We ran r2SCAN+rVV10 on a freestanding (010)-oriented monoclinic HfO2 (P21/c) thin film with a thickness of 3 cation layers (zero adsorbate coverage) (remark: not checked against measurements; it may have no barrier to the lower form; only metastable) and found that its mean bond length in cation plane 1 from each surface, averaged over both sides is 2.058 angstrom and its mean bond length in cation plane 2 from each surface, averaged over both sides is 2.125 angstrom.